DFT results

WC gives C (No. 166) (remark: doubtful: it includes the strain energy of another functional's geometry) an energy relative to the diamond structure of -34.14 meV/atom.